Calculated properties

At the PBEsol level, ZrPd2 in Fddd shows an electrical resistivity at 300 K of 26.2 μΩ-cm.
At the HSE06+D3 level, TlInCl4Br2 in P1 shows a highest phonon frequency at q = 0 for the cell used in the calculation of 263.2 cm^-1 and an enthalpy of mixing ΔH_mix from the Cm end members TlCl2Br and InCl2Br of -0.123 meV atom⁻¹.